First-principles data

- K3V5O14 (P31m), holes: HSE06 + SOC thermoelectric power (TEP) at 600 K with doping of 1e+18 per cubic centimetre 809 μV/K, thermoelectric power (TEP) at 600 K with doping of 1e+19 per cubic centimetre 610 μV/K, thermoelectric power (TEP) at 600 K with doping of 1e+20 per cubic centimetre 412 μV/K, thermoelectric power (TEP) at 600 K with doping of 1e+21 per cubic centimetre 212 μV/K
- CaZnGe (P63/mmc), electrons: r2SCAN + SOC (remark: The undoped crystal's own electrons and holes change the coefficient by 10 μV/K or more up to 10²¹ per cm³ at 300 K, up to 10²¹ at 600 K and up to 10²¹ at 900 K, and the second set's often at heavier doping and lower temperature too. Those values hang on the overlap, and on giving electrons and holes the same relaxation time. r2SCAN can close a real gap. HSE06 gives these bands no gap) thermoelectric power (TEP) at 600 K with doping of 1e+18 per cubic centimetre -28 μV/K, thermoelectric power (TEP) at 600 K with doping of 1e+19 per cubic centimetre -30 μV/K, thermoelectric power (TEP) at 600 K with doping of 1e+20 per cubic centimetre -46 μV/K, thermoelectric power (TEP) at 600 K with doping of 1e+21 per cubic centimetre -96 μV/K
- SnI2 (C2/m), electron transport: HSE06 + SOC thermoelectric power (TEP) at 600 K with doping of 1e+18 per cubic centimetre -527 μV/K, thermoelectric power (TEP) at 600 K with doping of 1e+19 per cubic centimetre -334 μV/K, thermoelectric power (TEP) at 600 K with doping of 1e+20 per cubic centimetre -179 μV/K, thermoelectric power (TEP) at 600 K with doping of 1e+21 per cubic centimetre -55 μV/K
- zinc-blende HgSe, electron transport: HSE06 + SOC thermoelectric power (TEP) at 600 K with doping of 1e+18 per cubic centimetre -66 μV/K, thermoelectric power (TEP) at 600 K with doping of 1e+19 per cubic centimetre -78 μV/K
- γ-BaAlF5, p-type carriers: HSE06 + SOC (remark: The holes are so heavy that they may hop rather than move in bands, which the calculation assumes) thermoelectric power (TEP) at 600 K with doping of 1e+18 per cubic centimetre 857 μV/K, thermoelectric power (TEP) at 600 K with doping of 1e+19 per cubic centimetre 658 μV/K, thermoelectric power (TEP) at 600 K with doping of 1e+20 per cubic centimetre 460 μV/K, thermoelectric power (TEP) at 600 K with doping of 1e+21 per cubic centimetre 265 μV/K
- Cs2HgSe2 (Pbam), p-type carriers: HSE06 + SOC thermoelectric power (TEP) at 600 K with doping of 1e+18 per cubic centimetre 746 μV/K, thermoelectric power (TEP) at 600 K with doping of 1e+19 per cubic centimetre 547 μV/K, thermoelectric power (TEP) at 600 K with doping of 1e+20 per cubic centimetre 350 μV/K, thermoelectric power (TEP) at 600 K with doping of 1e+21 per cubic centimetre 162 μV/K
- ZnAlON (Pca21), p-type carriers: HSE06 + SOC thermoelectric power (TEP) at 600 K with doping of 1e+18 per cubic centimetre 682 μV/K, thermoelectric power (TEP) at 600 K with doping of 1e+19 per cubic centimetre 484 μV/K, thermoelectric power (TEP) at 600 K with doping of 1e+20 per cubic centimetre 291 μV/K, thermoelectric power (TEP) at 600 K with doping of 1e+21 per cubic centimetre 128 μV/K
- AuO (C2/c), holes: HSE06 + SOC thermoelectric power (TEP) at 600 K with doping of 1e+18 per cubic centimetre 36 μV/K, thermoelectric power (TEP) at 600 K with doping of 1e+19 per cubic centimetre 47 μV/K, thermoelectric power (TEP) at 600 K with doping of 1e+20 per cubic centimetre 123 μV/K, thermoelectric power (TEP) at 600 K with doping of 1e+21 per cubic centimetre 72 μV/K
- chalcopyrite ZnSiSb2, electron transport: HSE06 + SOC thermoelectric power (TEP) at 600 K with doping of 1e+18 per cubic centimetre -625 μV/K, thermoelectric power (TEP) at 600 K with doping of 1e+19 per cubic centimetre -428 μV/K, thermoelectric power (TEP) at 600 K with doping of 1e+20 per cubic centimetre -238 μV/K, thermoelectric power (TEP) at 600 K with doping of 1e+21 per cubic centimetre -93 μV/K
- P2S7 (P21/c), electron transport: r2SCAN + SOC thermoelectric power (TEP) at 600 K with doping of 1e+18 per cubic centimetre -679 μV/K, thermoelectric power (TEP) at 600 K with doping of 1e+19 per cubic centimetre -481 μV/K, thermoelectric power (TEP) at 600 K with doping of 1e+20 per cubic centimetre -284 μV/K, thermoelectric power (TEP) at 600 K with doping of 1e+21 per cubic centimetre -97 μV/K
- SrVAsO6 (P-31c), holes: r2SCAN + SOC (remark: The holes are so heavy that they may hop rather than move in bands, which the calculation assumes) thermoelectric power (TEP) at 600 K with doping of 1e+18 per cubic centimetre 852 μV/K, thermoelectric power (TEP) at 600 K with doping of 1e+19 per cubic centimetre 653 μV/K, thermoelectric power (TEP) at 600 K with doping of 1e+20 per cubic centimetre 455 μV/K, thermoelectric power (TEP) at 600 K with doping of 1e+21 per cubic centimetre 259 μV/K
- Cd2BeO3 (Cmc21), p-type carriers: r2SCAN + SOC (remark: The undoped crystal's own electrons and holes change the coefficient by 10 μV/K or more up to 10¹⁸ per cm³ at 900 K, and the second set's often at heavier doping and lower temperature too. Those values hang on the gap, and on giving electrons and holes the same relaxation time. r2SCAN usually makes a gap too narrow. HSE06 gives these bands a gap of 2.15 eV) thermoelectric power (TEP) at 600 K with doping of 1e+18 per cubic centimetre 762 μV/K, thermoelectric power (TEP) at 600 K with doping of 1e+19 per cubic centimetre 564 μV/K, thermoelectric power (TEP) at 600 K with doping of 1e+20 per cubic centimetre 366 μV/K, thermoelectric power (TEP) at 600 K with doping of 1e+21 per cubic centimetre 174 μV/K